Compound, System, Theory, Remark, "Molecular adsorption energy, E(surface + molecule) − E(surface) − E(molecule) [eV]"
amorphous HfO₂ surface with an OH density of 6.7 nm⁻², "bis(cyclopentadienyl)dimethylhafnium adsorbed on a full inhibitor layer of acetylacetone (enol) (bound by Hacac + OH* → C5H7O2* + H2O; 3.3 per nm²), lateral cell area: 1.19 nm²", rev-vdW-DF2//r²SCAN+rVV10, not checked against measurements; one patch of a glass that a learned potential made, -0.56